DFT results

When monoclinic tantalum niobium carbide Ta2Nb3C5 (C2/m) (in the unit cell of Ta2Nb3N5) is calculated with r²SCAN, the mean distance to the nearest neighbour is 2.179 Å and the mean distance from the C site to its 6 nearest neighbours is 2.209 Å.

We ran GGA-PBEsol on an isolated sheet of GeSb2S4 (+1% in-plane biaxial strain) and found that its mean distance to the nearest neighbour is 2.640 Å, its height between the outermost atoms is 9.703 Å, its shortest distance from Sb to its first shell of neighbours is 2.644 Å and its longest distance from Sb to its first shell of neighbours is 2.866 Å.

When rhombohedral MgSiN2 (magnesium silicon nitride) (R3m) (in the unit cell of MgGeN2) is calculated with GGA-PBEsol, the mean distance to the nearest neighbour is 1.826 Å and the mean distance from the Si site to its first shell of neighbours is 1.661 Å.

We ran r²SCAN on hexagonal bismuth aluminum oxide BiAlO3 (P63/mmc) (in the unit cell of LuAlO3) and found that its mean distance to the nearest neighbour is 1.880 Å and its mean distance from the Bi site to its 6 nearest neighbours is 2.253 Å.